Simulation summary

r2SCAN + spin-orbit coupling predicts that tetragonal IrNiLaGe2 (space group I-4m2, no. 119) has an orbital moment per Ir atom (M ∥ a) of 0.018 Bohr magnetons and an orbital moment per Ge atom (M ∥ a) of 0.003 Bohr magnetons.
r2SCAN + spin-orbit coupling gives orthorhombic PdRhCo (space group Cmcm, no. 63) a m_orb(Rh) for M ∥ b of 0.071 Bohr magnetons, a m_orb(Co) for M ∥ c of 0.086 Bohr magnetons, a m_orb(Rh) for M ∥ c of 0.074 Bohr magnetons and a m_orb(Pd) for M ∥ c of 0.035 Bohr magnetons.
r2SCAN + spin-orbit coupling gives orthorhombic CrLiCl4 (space group Imma, no. 74) an orbital moment per Cr atom (M ∥ a) of -0.014 Bohr magnetons and a m_orb(Cr) for M ∥ b of -0.014 Bohr magnetons.
r2SCAN + spin-orbit coupling gives tetragonal Pd9Fe2Ta (space group P4/mmm, no. 123) a m_orb(Fe) for M ∥ c of 0.061 Bohr magnetons and an orbital moment per Fe atom (M ∥ a) of 0.065 Bohr magnetons.
r2SCAN + spin-orbit coupling gives monoclinic Pt8PdFe2 (space group C2/m, no. 12) a Fe orbital magnetic moment (spin quantization axis along [0.32 0 1]) of 0.072 Bohr magnetons, a Pd orbital magnetic moment (spin quantization axis along [0.32 0 1]) of -0.001 Bohr magnetons, a m_orb(Fe) for M ∥ b of 0.071 Bohr magnetons and a m_orb(Pd) for M ∥ b of -0.012 Bohr magnetons.
r2SCAN + spin-orbit coupling gives tetragonal Pt9FeMg2 (space group P4/mmm, no. 123) a m_orb(Fe) for M ∥ c of 0.060 Bohr magnetons and a Fe orbital moment for magnetization along [110] of 0.053 Bohr magnetons.
r2SCAN + spin-orbit coupling gives tetragonal Ni9VZr2 (space group P4/mmm, no. 123) an orbital moment per V atom (M ∥ a) of -0.009 Bohr magnetons.
r2SCAN + spin-orbit coupling gives monoclinic SnGa2Mn2 (space group C2/m, no. 12) a Mn orbital magnetic moment (spin quantization axis along [0.07 0 1]) of 0.023 Bohr magnetons and a m_orb(Mn) for M ∥ b of 0.014 Bohr magnetons.
r2SCAN + spin-orbit coupling gives cubic Mn4Sr3Ge4 (space group I-43m, no. 217) a m_orb(Mn) for M ∥ b of 0.009 Bohr magnetons, a m_orb(Ge) for M ∥ b of 0.002 Bohr magnetons, an orbital moment per Mn atom (M ∥ a) of 0.012 Bohr magnetons and an orbital moment per Ge atom (M ∥ a) of 0.002 Bohr magnetons.
r2SCAN + spin-orbit coupling gives monoclinic Cr2La2C3 (space group C2/m, no. 12) a Cr orbital magnetic moment (spin quantization axis along [0.59 0 1]) of -0.010 Bohr magnetons.
r2SCAN + spin-orbit coupling predicts that FeNi6Pd (space group P4/mmm) has a m_orb(Fe) for M ∥ c of 0.049 Bohr magnetons and an orbital moment per Fe atom (M ∥ a) of 0.052 Bohr magnetons.
r2SCAN + spin-orbit coupling predicts that hexagonal AlFe3Nb2 (space group P6_3/mmc, no. 194) has a m_orb(Nb) for M ∥ c of 0.001 Bohr magnetons, a m_orb(Fe) for M ∥ c of 0.047 Bohr magnetons and an orbital moment per Fe atom (M ∥ a) of 0.051 Bohr magnetons.